## atomic Br adsorbed on bare cubic TaN(100), distorted, coverage 0.65 per nm²
RPBE results
remark: the thin slab distorts; the surface is metastable, as it has a lower form
shortest bond from adsorbate Br to surface Ta: 2.61 Å

## Si(110), with one H on each top Si atom, SiH4 adsorbed, 1.25 nm² cell
r2SCAN+rVV10 results
adsorption-induced change in cell dipole moment, positive with the positive end outward: 0.00 e Å
ZPE correction to the adsorption energy: 0.03 eV
adsorption entropy ΔS_ads at 250 °C and 1 bar, harmonic approximation: -96 J/(mol K)

## gas-phase reaction IrHF5 → IrF4 + HF
r2SCAN-D4//PBE0-D3(BJ) results
remark: not checked against measurements; a lower saddle may have been missed
ΔH‡ (298 K), one step: 89.7 kJ/mol

## Ge-H oxidation of the Ge model cluster Ge(GeH₃)F₂-H by HO₂⁻(aq), 3 further explicit waters, etchant at 1 mol/L, multistep oxidation
r2SCAN-D4/SMD//B3LYP-D4 results
remark: this method missed its lab check
Gibbs free energy of association of the separated reactants into the reactant complex at 25 °C: 19.2 kJ/mol
free energy ΔG of the reaction intermediate referenced to infinitely separated reactants (adduct, 25 °C): -32.2 kJ/mol
ΔG‡ of TS2 for H transfer with O–H formation, Ge–H cleavage and O–O cleavage at 25 °C, measured from the separated reactants: 33.0 kJ/mol
free energy of the product complex with respect to the isolated reactants at 25 °C: -428.3 kJ/mol

## gas-phase reaction LiF → Li + F
a collision-limit estimate on ωB97M(2)//PBE0-D3(BJ) results
remark: not checked against measurements
upper limit of log10 k∞ (k∞ in s⁻¹) at 200 °C: -46.5
upper limit of log10 k∞ (k∞ in s⁻¹) at 300 °C: -35.7
upper limit of log10 k∞ (k∞ in s⁻¹) at 400 °C: -28.1

## amorphous SiBCN with 8% H (modelled as Si28B24N54C8H10), reaction B-N + NH3 → B-NH2 + H-N of one molecule with one B-N bond, at one 1.45 Å bond picked as typical, with the attacked B bonded to 2 N and 1 C, and the leaving N to 1 B and 2 Si at angles of 104° and 116° to the bond
r2SCAN+rVV10 results
remark: the glass is a bond-switching model; other bonds change too; this glass's gap and easiest reactions may be those of defects; the attacked bond doesn't fully break
change in zero-point energy on reaction (from the free molecule and the empty glass): 0.20 eV

## BH₃ on O-precovered Ru(0001) (quarter monolayer, hcp hollows, 2×2 periodicity), coverage 0.99 per nm², intact
vdW-DF2 results
remark: at best metastable, as a reacted form is lower in r2SCAN+rVV10
shortest bond from adsorbate B to surface Ru: 2.27 Å

## amorphous In-Ga-Zn oxide (In:Ga:Zn = 1:3:2), O atom (bonded to 1 In, 1 Ga and 2 Zn; 2.93 Å from the defect) at an O vacancy holding one H (charge -1; as H on metal; the missing O was bonded to 1 In, 1 Ga and 1 Zn; nearest metals Zn at 1.5 Å, Ga at 1.6 Å, In at 2.4 Å, Ga at 3.1 Å and Zn at 3.3 Å)
LAK on r2SCAN geometries results
remark: such values missed their lab check; a learned potential made the glass; the structure isn't a minimum in HSE06; metals trap two of the electrons, and in HSE06 such forms are almost never as stable as charge +1
nuclear quadrupole coupling constant C_Q of ¹⁷O: -2.19 MHz